First-principles data

According to ωB97M-V/SMD//B3LYP-D4 with no outer waters, aqueous [Co(C5HF6O2)(H2O)4]⁺ (octahedral, quartet, ligand bound by 2 carbonyl O; ligand, in any protonation state: hexafluoroacetylacetonate) has a Wiberg bond order between Co and the ligand's carbonyl O of 0.18, a Co–Ow Wiberg bond index (min) of 0.15 and a Co–H₂O Wiberg bond order (highest value) of 0.16.